Compound & Symmetry & Method & Electric field gradient Vzz at Zn [×10²¹ V/m²] & Zinc electric field gradient (EFG) asymmetry parameter & Absolute value of the nuclear quadrupole coupling constant of zinc [MHz] & Highest zero-field quadrupole resonance frequency of the Zn nuclei [MHz] \\
\hline
orthorhombic La₅Zn₂N₂ & Ima2, orthorhombic & r²SCAN+rVV10 & 4.43 & 0.56 & 13.1 & 3.72 \\